compound, symmetry, system, method, remark, result, expt.
intermetallic CaCdMg10, No. 191, -, PBE, -, theoretical density 2.092 g/cc; average nearest-neighbor distance 3.089 angstrom; a-axis length 5.960 angstrom; c-axis lattice parameter 10.21 angstrom; Mg-site bond distance averaged over the first neighbor shell 3.045 angstrom, -
SnCd3Hf4O12 (tin cadmium hafnium oxide), No. 204, -, PBEsol, -, theoretical density 8.929 g/cc; average nearest-neighbor distance 2.137 angstrom; a-axis length 7.972 angstrom; average of the 4 shortest interatomic distances from the Cd site 2.249 angstrom, -
antifluorite K2ReBr6, -, biaxially strained by +1.2% in the (001) plane, r2SCAN, not the ground state, theoretical density 4.279 g/cc; average nearest-neighbor distance 2.782 angstrom; shortest Br–neighbor distance in the first coordination shell 2.517 angstrom; maximum distance from Br to its first-shell neighbors 2.524 angstrom; strain perpendicular to the (001) plane -1.256 %, "unstrained K2ReBr6 (J1_1 type, Fm-3m): density = 4.4 g/cm³ (X-ray density)"
KCuInS3 (potassium copper indium sulfide), No. 44, -, PBE, -, theoretical density 3.908 g/cc; average nearest-neighbor distance 2.445 angstrom; a-axis length 3.890 angstrom; cell length b 4.770 angstrom; c-axis lattice parameter 14.36 angstrom; average of the 7 shortest interatomic distances from the K site 3.084 angstrom, -